Calculated properties

r2SCAN gives a F_O center in bixbyite yttrium(III) oxide (defect charge of +1) (remark: such values missed their lab check) an initial-state chemical shift of the O 1s binding energy with respect to the defect-free host, averaged over 2 atoms located 4.6 Å from the center of the defect of 0.40 eV.

r2SCAN gives a Na_Ga center in monoclinic gallia (defect charge -2, Ga site with CN = 6, host d(Ga–O) = 1.94–2.07 Å) (remark: such values missed their lab check) an initial-state O 1s core-level shift ΔE_B with respect to the perfect crystal for the atom at 2.1 Å from the defect centre of -1.81 eV, an oxygen 1s initial-state chemical shift in binding energy, referenced to the perfect lattice and averaged over the 2 atoms in the lower-valued of 2 distinct sets lying 2.2 Å from the centre of the defect of -1.73 eV, an O 1s BE(defective) − BE(pristine), initial state only, single atom, higher-valued of 2 kinds of site at 2.2 Å from the defect centre of -1.47 eV, an initial-state chemical shift of the O 1s binding energy with respect to the defect-free host, averaged over 2 atoms located 2.3 Å from the center of the defect of -1.38 eV and an initial-state O 1s core-level shift ΔE_B with respect to the perfect crystal for the atom at 3.4 Å from the defect centre of -0.51 eV.

r2SCAN gives the Si_Ga–Vac_In center in IGZO (InGaZnO₄) (P2/m) (row-type Ga/Zn order, net charge -2, at the In position surrounded by 6 O between 2.15 and 2.21 Å away) (remark: such values missed their lab check) an initial-state O 1s core-level shift ΔE_B with respect to the perfect crystal for the atom at 3.1 Å from the defect centre of -1.66 eV, an initial-state O 1s core-level shift ΔE_B with respect to the perfect crystal for the atom at 3.3 Å from the defect centre of -1.42 eV, an initial-state O 1s core-level shift ΔE_B with respect to the perfect crystal for the atom at 4.1 Å from the defect centre of -1.46 eV and an initial-state O 1s core-level shift ΔE_B with respect to the perfect crystal for the atom at 4.3 Å from the defect centre of -0.95 eV.

r2SCAN predicts that substitutional bismuth on the aluminum site in α-Al2O3 (charge 0) (remark: such values missed their lab check) has an initial-state chemical shift of the O 1s binding energy with respect to the defect-free host, averaged over 3 atoms located 2.1 Å from the center of the defect of -0.27 eV, an initial-state chemical shift of the O 1s binding energy with respect to the defect-free host, averaged over 3 atoms located 2.3 Å from the center of the defect of -0.06 eV, an oxygen 1s initial-state chemical shift in binding energy, referenced to the perfect lattice and averaged over the 2 atoms in the lower-valued of 2 distinct sets lying 3.1 Å from the centre of the defect of 0.12 eV, an initial-state O 1s core-level binding energy shift relative to the pristine crystal, averaged over 3 atoms at 3.1 Å from the defect center (higher value of 2 inequivalent site types at that distance) of 0.21 eV and an initial-state chemical shift of the O 1s binding energy with respect to the defect-free host, averaged over 3 atoms located 4.2 Å from the center of the defect of -0.27 eV.

r2SCAN predicts that the F_O–Fᵢ center in monoclinic hafnium dioxide (P2₁/c) (defect charge 0, O site with CN = 3, host d(O–Hf) = 2.04–2.14 Å) (remark: such values missed their lab check) has an initial-state O 1s core-level shift ΔE_B with respect to the perfect crystal for the atom at 3.2 Å from the defect centre of -0.09 eV, an initial-state O 1s core-level shift ΔE_B with respect to the perfect crystal for the atom at 3.3 Å from the defect centre of -0.10 eV, an initial-state O 1s core-level shift ΔE_B with respect to the perfect crystal for the atom at 3.5 Å from the defect centre of -0.13 eV, an initial-state O 1s core-level shift ΔE_B with respect to the perfect crystal for the atom at 3.6 Å from the defect centre of 0.04 eV and an initial-state O 1s core-level shift ΔE_B with respect to the perfect crystal for the atom at 4.5 Å from the defect centre of 0.19 eV.

r2SCAN gives the Vac_Si–Hᵢ center in disilicon dinitride oxide (Si₂N₂O) (Cmc2₁) (defect charge of -3) (remark: such values missed their lab check) an initial-state O 1s core-level shift ΔE_B with respect to the perfect crystal for the atom at 1.3 Å from the defect centre of -2.64 eV, an initial-state N 1s core-level shift ΔE_B with respect to the perfect crystal for the atom at 1.8 Å from the defect centre of -4.10 eV, an initial-state N 1s core-level shift ΔE_B with respect to the perfect crystal for the atom at 2.1 Å from the defect centre of -4.36 eV, an initial-state N 1s core-level shift ΔE_B with respect to the perfect crystal for the atom at 2.2 Å from the defect centre of -4.33 eV, an initial-state N 1s core-level shift ΔE_B with respect to the perfect crystal for the atom at 3.3 Å from the defect centre of -2.26 eV and an initial-state O 1s core-level shift ΔE_B with respect to the perfect crystal for the atom at 3.3 Å from the defect centre of -2.00 eV.

r2SCAN gives an Al_Ge center in alpha-quartz germanium oxide (P3₁21) (defect charge of -1) (remark: such values missed their lab check) an initial-state O 1s core-level shift ΔE_B with respect to the perfect crystal for the atom at 4.1 Å from the defect centre of -0.66 eV.

r2SCAN predicts that a Vac_Hf center in ordered Hf₀.₅Zr₀.₅O₂ (Pc) (ferroelectric orthorhombic phase with alternating (001) planes of Hf and Zr, q = -4) (remark: such values missed their lab check) has an initial-state O 1s core-level shift ΔE_B with respect to the perfect crystal for the atom at 3.3 Å from the defect centre of -0.53 eV and an initial-state O 1s core-level shift ΔE_B with respect to the perfect crystal for the atom at 3.6 Å from the defect centre of -0.60 eV.

r2SCAN gives Se on O's site in wurtzite ZnO (P63mc) (charge +2) (remark: such values missed their lab check) an initial-state O 1s core-level shift ΔE_B with respect to the perfect crystal for the atom at 1.9 Å from the defect centre of 2.37 eV, an initial-state O 1s core-level shift ΔE_B with respect to the perfect crystal for the atom at 3.1 Å from the defect centre of 0.67 eV, an initial-state O 1s core-level shift ΔE_B with respect to the perfect crystal for the atom at 3.2 Å from the defect centre of 0.66 eV, an initial-state chemical shift of the O 1s binding energy with respect to the defect-free host, averaged over 2 atoms located 3.3 Å from the center of the defect of 0.75 eV, an initial-state chemical shift of the O 1s binding energy with respect to the defect-free host, averaged over 2 atoms located 3.4 Å from the center of the defect of 0.68 eV and an initial-state chemical shift of the O 1s binding energy with respect to the defect-free host, averaged over 2 atoms located 3.5 Å from the center of the defect of 0.79 eV.

r2SCAN gives a Zrᵢ center in m-zirconium oxide (defect charge of +2) (remark: such values missed their lab check) an O 1s BE(defective) − BE(pristine), initial state only, single atom, higher-valued of 2 kinds of site at 2.5 Å from the defect centre of 0.63 eV, an initial-state O 1s core-level shift ΔE_B with respect to the perfect crystal for the atom at 3.2 Å from the defect centre of 0.37 eV and an initial-state O 1s core-level shift ΔE_B with respect to the perfect crystal for the atom at 3.4 Å from the defect centre of 0.20 eV.

r2SCAN gives B on Si's site next to F on O's site in alpha-quartz SiO2 (P3221) (charge 0) (remark: such values missed their lab check) an initial-state O 1s core-level shift ΔE_B with respect to the perfect crystal for the atom at 3.9 Å from the defect centre of -0.01 eV, an initial-state O 1s core-level shift ΔE_B with respect to the perfect crystal for the atom at 4.2 Å from the defect centre of 0.06 eV and an initial-state Si 2p core-level shift ΔE_B with respect to the perfect crystal for the atom at 4.6 Å from the defect centre of 0.09 eV.

r2SCAN predicts that a Pb_In center in bixbyite indium sesquioxide (defect charge +1, In site with CN = 6, host d(In–O) = 2.13–2.23 Å) (remark: such values missed their lab check) has an initial-state chemical shift of the O 1s binding energy with respect to the defect-free host, averaged over 2 atoms located 2.1 Å from the center of the defect of 0.85 eV, an initial-state chemical shift of the O 1s binding energy with respect to the defect-free host, averaged over 4 atoms located 2.2 Å from the center of the defect of 0.80 eV and an initial-state chemical shift of the O 1s binding energy with respect to the defect-free host, averaged over 2 atoms located 3.8 Å from the center of the defect of 0.35 eV.

r2SCAN predicts that interstitial H in rutile TiO2 (P42/mnm) (charge +1) (remark: such values missed their lab check) has an initial-state O 1s core-level shift ΔE_B with respect to the perfect crystal for the atom at 1.0 Å from the defect centre of 0.74 eV, an initial-state O 1s core-level shift ΔE_B with respect to the perfect crystal for the atom at 2.0 Å from the defect centre of -0.04 eV, an initial-state chemical shift of the O 1s binding energy with respect to the defect-free host, averaged over 2 atoms located 2.2 Å from the center of the defect of -0.04 eV, an initial-state chemical shift of the O 1s binding energy with respect to the defect-free host, averaged over 2 atoms located 2.4 Å from the center of the defect of -0.04 eV, an initial-state O 1s core-level shift ΔE_B with respect to the perfect crystal for the atom at 2.9 Å from the defect centre of -0.03 eV and an initial-state chemical shift of the O 1s binding energy with respect to the defect-free host, averaged over 2 atoms located 3.2 Å from the center of the defect of -0.02 eV.

r2SCAN gives a Vac_Sn center in tetragonal rutile stannic oxide (defect charge of -4) (remark: such values missed their lab check) an initial-state chemical shift of the O 1s binding energy with respect to the defect-free host, averaged over 2 atoms located 2.1 Å from the center of the defect of -2.66 eV and an initial-state chemical shift of the O 1s binding energy with respect to the defect-free host, averaged over 4 atoms located 2.2 Å from the center of the defect of -3.00 eV.